DFT results

## hexagonal Gd2O3, erbium atom occupying a gadolinium lattice site (ErGd), on 1 of 12 sublattice sites
HSE06 results
remark: doubtful
calculated width of the largest electronic gap close to EF: 5.345 eV
measured: undoped Gd2O3 (Ia-3): band gap = 5.3 eV (approximate)

## α-SrGeP2O8, antimony atom occupying a phosphorus lattice site (SbP), on 1 of 8 sublattice sites
r2SCAN+D3(BJ) results
remark: doubtful: the cell isn't fully relaxed
calculated width of the largest electronic gap close to EF: 4.124 eV
calculated energy gap between occupied and unoccupied states: 4.124 eV

## Sr3Ga2As4 (C2/c, No. 15), neutral gallium self-interstitial (Ga_i), periodic cell with 36 atoms
HSE06 results
calculated width of the largest electronic gap close to EF: 0.851 eV
calculated energy gap between occupied and unoccupied states: 0.000 eV

## AgInGeS4 (I-4), Se substituting for S, 1 in 20
B1WC results
calculated width of the largest electronic gap close to EF: 2.581 eV
calculated energy gap between occupied and unoccupied states: 2.581 eV

## orthorhombic KNbO3, cesium atom occupying a potassium lattice site (CsK), on 1 of 6 sublattice sites
HSE06 results
calculated width of the largest electronic gap close to EF: 3.820 eV
calculated energy gap between occupied and unoccupied states: 3.820 eV

## Li3RhH4 (Cmcm, No. 63), nickel atom occupying a rhodium lattice site (NiRh), on 1 of 8 sublattice sites
r2SCAN+rVV10 results
calculated width of the largest electronic gap close to EF: 0.386 eV
calculated energy gap between occupied and unoccupied states: 0.000 eV

## Na2ThF6 (P-31m)
PBEsol0 results
calculated width of the largest electronic gap close to EF: 9.703 eV
calculated energy gap between occupied and unoccupied states: 9.703 eV

## MgZn5Se2Te4 (P3m1, No. 156), neutral selenium self-interstitial (Se_i), periodic cell with 36 atoms
RS-DDH results
calculated width of the largest electronic gap close to EF: 1.246 eV
calculated energy gap between occupied and unoccupied states: 1.246 eV